non-crystalline In-Ga oxide of metal composition In:Ga = 1:2, O atom (bonded to 1 In and 2 Ga; 2.87 Å from the defect) at an O vacancy with one H 2.3 Å away (charge -1; as H on metal; the missing O was bonded to 1 In and 3 Ga; the metals nearest to the vacant site are Ga at 1.6 Å, Ga at 1.7 Å, Ga at 2.3 Å, In at 2.7 Å and Ga at 3.3 Å) by LAK on r2SCAN geometries (remark: such values missed their lab check; a learned potential made the glass; metals trap two of the electrons, and in HSE06 such forms are almost never as stable as charge +1) -> ¹⁷O quadrupolar coupling constant C_Q 5.35 MHz
non-crystalline Ga-Zn oxide of metal composition Ga:Zn = 2:1, O atom (bonded to 1 Ga and 2 Zn; 3.53 Å from the defect) at an O vacancy holding two H (charge +2; as one H on metal and a hydroxyl; the missing O was bonded to 2 Ga and 2 Zn; nearest metals Ga at 1.7 Å, Ga at 2.3 Å, Zn at 2.4 Å, Zn at 2.5 Å and Ga at 3.5 Å) by r²SCAN (remark: such values missed their lab check; a learned potential made the glass) -> ¹⁷O quadrupolar coupling constant C_Q 4.30 MHz, quadrupolar asymmetry parameter η_Q 0.69
non-crystalline In-Ga oxide of metal composition In:Ga = 1:1, O atom (bonded to 2 In and 2 Ga; 3.39 Å from the defect) at an O vacancy with one H 3.3 Å away (charge -1; as H on metal; the missing O was bonded to 1 In and 2 Ga; the metals nearest to the vacant site are In at 1.5 Å, Ga at 1.7 Å, Ga at 2.7 Å, Ga at 3.5 Å and In at 3.7 Å) by HSE06 on r2SCAN geometries (remark: such values missed their lab check; a learned potential made the glass; metals trap two of the electrons, and in HSE06 such forms are almost never as stable as charge +1) -> ¹⁷O quadrupolar coupling constant C_Q 3.50 MHz
a-InGaZnO (In:Ga:Zn = 10:1:1), O atom (bonded to 4 In; 3.76 Å from the defect) at an O vacancy (charge +2; the missing O was bonded to 2 In and 1 Zn; nearest metals Zn at 2.2 Å, In at 2.3 Å, In at 2.9 Å, Ga at 3.0 Å and In at 3.6 Å) by r²SCAN (remark: such values missed their lab check; a learned potential made the glass) -> ¹⁷O quadrupolar coupling constant C_Q 2.20 MHz, quadrupolar asymmetry parameter η_Q 0.72
amorphous In-Ga-Zn oxide (In:Ga:Zn = 4:1:1), O atom (bonded to 4 In; 3.43 Å from the defect) at an O vacancy (charge +2; the missing O was bonded to 4 In; nearest metals In at 2.0 Å, In at 2.3 Å, In at 2.5 Å, In at 2.6 Å and In at 3.1 Å) by r²SCAN (remark: such values missed their lab check; a learned potential made the glass; includes a lasting rearrangement of the glass) -> ¹⁷O quadrupolar coupling constant C_Q -2.84 MHz, quadrupolar asymmetry parameter η_Q 0.61
a-InGaZnO (In:Ga:Zn = 1:4:1), O atom (bonded to 3 Ga at 1.86 to 1.96 Å), melt-quench model no. 5, without defects by r2SCAN with semicore states (remark: such values missed their lab check; a learned potential made the glass) -> ¹⁷O quadrupolar coupling constant C_Q 6.10 MHz
amorphous In-Zn oxide (In:Zn = 2:1), O atom (neighbours Zn at 2.02 Å (which has 4 O), In at 2.10 Å (5 O), In at 2.25 Å (6 O), In at 2.28 Å (6 O); 2.65 Å from the defect) at an O vacancy holding one H (charge +1; as H on metal; the missing O was bonded to 3 In and 1 Zn; nearest metals In at 2.0 Å, Zn at 2.2 Å, In at 2.2 Å, In at 2.7 Å and Zn at 3.3 Å) by LAK on r2SCAN geometries (remark: such values missed their lab check; a learned potential made the glass) -> ¹⁷O quadrupolar coupling constant C_Q 2.56 MHz, quadrupolar asymmetry parameter η_Q 0.68
amorphous Ga-Zn oxide (Ga:Zn = 1:2), O atom (bonded to 1 Ga and 3 Zn; 2.65 Å from the defect) at an O vacancy (charge +2; the missing O was bonded to 1 Ga and 3 Zn; nearest metals Ga at 1.8 Å, Zn at 2.2 Å, Zn at 2.3 Å, Zn at 2.3 Å and Zn at 3.1 Å) by LAK on r2SCAN geometries (remark: such values missed their lab check; a learned potential made the glass) -> ¹⁷O quadrupolar coupling constant C_Q 2.79 MHz
InGaZnO4 (amorphous, low density, 5.53 g/cm³), O atom (bonded to 1 In and 2 Ga; 2.53 Å from the defect) at an O vacancy (charge 0; the missing O was bonded to 2 In and 2 Ga; nearest metals Ga at 1.8 Å, In at 1.9 Å, Ga at 2.4 Å, In at 2.6 Å and Ga at 3.4 Å) by LAK on r2SCAN geometries (remark: such values missed their lab check; a learned potential made the glass) -> ¹⁷O quadrupolar coupling constant C_Q 4.12 MHz
a-InGaZnO (In:Ga:Zn = 2:1:3), O atom (bonded to 2 In and 1 Zn; 3.83 Å from the defect) at an O vacancy holding one H (charge +1; as H on metal; the missing O was bonded to 3 In; nearest metals In at 2.1 Å, In at 2.2 Å, In at 2.6 Å, Ga at 2.7 Å and Ga at 3.2 Å) by HSE06 on r2SCAN geometries (remark: such values missed their lab check; a learned potential made the glass) -> ¹⁷O quadrupolar coupling constant C_Q 4.89 MHz
non-crystalline In-Ga oxide of metal composition In:Ga = 1:5, O atom (bonded to 3 Ga; 3.42 Å from the defect) at an O vacancy holding one H (charge -1; as H on metal; the missing O was bonded to 3 Ga; nearest metals Ga at 1.7 Å, Ga at 1.8 Å, Ga at 2.2 Å, In at 3.2 Å and Ga at 3.4 Å) by HSE06 on r2SCAN geometries (remark: such values missed their lab check; a learned potential made the glass; metals trap two of the electrons, and in HSE06 such forms are almost never as stable as charge +1) -> ¹⁷O quadrupolar coupling constant C_Q 5.17 MHz
amorphous Ga-Zn oxide (Ga:Zn = 5:1), O atom (bonded to 2 Ga and 1 Zn; 2.69 Å from the defect) at interstitial H (charge +1; as a hydroxyl; nearest metals Ga at 2.4 Å, Ga at 2.5 Å, Ga at 2.9 Å, Ga at 3.0 Å and Ga at 3.0 Å) by LAK on r2SCAN geometries (remark: such values missed their lab check; a learned potential made the glass) -> ¹⁷O quadrupolar coupling constant C_Q 4.99 MHz
amorphous Ga2O3, O atom (bonded to 3 Ga; 3.84 Å from the defect) at an O vacancy holding one H (charge +1; as H on metal; the missing O was bonded to 3 Ga; nearest metals Ga at 1.7 Å, Ga at 1.9 Å, Ga at 2.3 Å, Ga at 3.0 Å and Ga at 3.7 Å) by LAK on r2SCAN geometries (remark: such values missed their lab check; a learned potential made the glass) -> ¹⁷O quadrupolar coupling constant C_Q 5.20 MHz
amorphous In-Zn oxide (In:Zn = 1:2), O atom (bonded to 2 In and 2 Zn at 1.94 to 2.23 Å), defect-free, quenched sample 4 by r2SCAN with semicore states (remark: such values missed their lab check; a learned potential made the glass; the sign means little, as η is near 1) -> ¹⁷O quadrupolar coupling constant C_Q 1.90 MHz
amorphous In-Ga-Zn oxide (In:Ga:Zn = 1:3:2), O atom (bonded to 1 In, 1 Ga and 2 Zn at 1.89 to 2.26 Å), defect-free, quenched sample 8 by r2SCAN with semicore states (remark: such values missed their lab check; a learned potential made the glass) -> ¹⁷O quadrupolar coupling constant C_Q 3.31 MHz
amorphous Ga-Zn oxide (Ga:Zn = 1:5), O atom (bonded to 1 Ga and 2 Zn; to 1 Ga and 3 Zn without the defect; 2.81 Å from the defect) at an O vacancy holding one H (charge +1; as H on metal; the missing O was bonded to 1 Ga and 2 Zn; nearest metals Zn at 1.7 Å, Zn at 1.8 Å, Ga at 2.9 Å, Zn at 3.0 Å and Zn at 3.5 Å) by LAK on r2SCAN geometries (remark: such values missed their lab check; a learned potential made the glass) -> ¹⁷O quadrupolar coupling constant C_Q 5.20 MHz
a-InGaZnO (In:Ga:Zn = 1:3:6), O atom (bonded to 1 Ga and 3 Zn; 2.59 Å from the defect) at an O vacancy holding one H (charge -1; as H on metal; the missing O was bonded to 1 In, 1 Ga and 2 Zn; nearest metals Zn at 1.9 Å, Zn at 2.0 Å, Ga at 2.0 Å, In at 2.2 Å and Zn at 2.8 Å) by HSE06 on r2SCAN geometries (remark: such values missed their lab check; a learned potential made the glass; it may ionize in a larger cell; metals trap two of the electrons, and in HSE06 such forms are almost never as stable as charge +1) -> ¹⁷O quadrupolar coupling constant C_Q -1.81 MHz
non-crystalline In-Zn oxide of metal composition In:Zn = 1:5, O atom (bonded to 1 In and 3 Zn; 3.59 Å from the defect) at an O vacancy holding one H (charge +1; as H on metal; the missing O was bonded to 4 Zn; nearest metals Zn at 1.9 Å, Zn at 2.0 Å, Zn at 2.1 Å, Zn at 3.1 Å and Zn at 3.1 Å) by LAK on r2SCAN geometries (remark: such values missed their lab check; a learned potential made the glass; the sign means little, as η is near 1) -> ¹⁷O quadrupolar coupling constant C_Q -1.84 MHz
amorphous In-Zn oxide (In:Zn = 5:1), O atom (bonded to 1 In and 3 Zn; 3.26 Å from the defect) at an O vacancy with one H 2.3 Å away (charge -1; as H on metal; the missing O was bonded to 1 In and 2 Zn; the metals nearest to the vacant site are Zn at 1.5 Å, Zn at 1.6 Å, In at 1.8 Å, In at 3.0 Å and In at 3.7 Å) by HSE06 on r2SCAN geometries (remark: such values missed their lab check; a learned potential made the glass; it may ionize in a larger cell; metals trap two of the electrons, and in HSE06 such forms are almost never as stable as charge +1) -> ¹⁷O quadrupolar coupling constant C_Q 3.25 MHz
amorphous In2O3, O atom (bonded to 4 In; 3.11 Å from the defect) at an O vacancy (charge 0; the missing O was bonded to 4 In; nearest metals In at 1.9 Å, In at 2.1 Å, In at 2.3 Å, In at 2.8 Å and In at 3.9 Å) by LAK on r2SCAN geometries (remark: such values missed their lab check; a learned potential made the glass; the structure isn't a minimum in HSE06; it may ionize in a larger cell) -> ¹⁷O quadrupolar coupling constant C_Q 3.19 MHz
a-InGaZnO (In:Ga:Zn = 2:3:1), O atom (bonded to 1 In and 2 Ga; 1.75 Å from the defect) at interstitial H (charge -1; as a hydroxyl; nearest metals Ga at 2.3 Å, Ga at 2.3 Å, Ga at 2.7 Å, In at 2.8 Å and In at 2.9 Å) by r²SCAN (remark: such values missed their lab check; a learned potential made the glass; metals trap two of the electrons, and in HSE06 such forms are almost never as stable as charge +1) -> ¹⁷O quadrupolar coupling constant C_Q -4.60 MHz, quadrupolar asymmetry parameter η_Q 0.62
a-InGaZnO (In:Ga:Zn = 3:1:1), O atom (bonded to 3 In and 1 Ga; 3.33 Å from the defect) at an O vacancy with one H 4.0 Å away (charge -1; as H on metal; the missing O was bonded to 2 In and 2 Zn; the metals nearest to the vacant site are Ga at 1.6 Å, In at 1.6 Å, Zn at 2.1 Å, Ga at 3.2 Å and Zn at 3.4 Å) by r²SCAN (remark: such values missed their lab check; a learned potential made the glass; it may ionize in a larger cell; metals trap two of the electrons, and in HSE06 such forms are almost never as stable as charge +1) -> ¹⁷O quadrupolar coupling constant C_Q -2.82 MHz, quadrupolar asymmetry parameter η_Q 0.67
non-crystalline Ga-Zn oxide of metal composition Ga:Zn = 1:1, O atom (bonded to 2 Ga and 1 Zn at 1.82 to 1.95 Å), melt-quench model no. 3, without defects by LAK on r2SCAN geometries (remark: such values missed their lab check; a learned potential made the glass) -> ¹⁷O quadrupolar coupling constant C_Q 3.70 MHz
a-InGaZnO (In:Ga:Zn = 5:1:3), O atom (bonded to 2 In and 1 Ga; 3.07 Å from the defect) at an O vacancy (charge 0; the missing O was bonded to 4 In; nearest metals In at 1.8 Å, In at 1.9 Å, In at 1.9 Å, In at 3.6 Å and In at 3.7 Å) by r²SCAN (remark: such values missed their lab check; a learned potential made the glass) -> ¹⁷O quadrupolar coupling constant C_Q 4.67 MHz, quadrupolar asymmetry parameter η_Q 0.36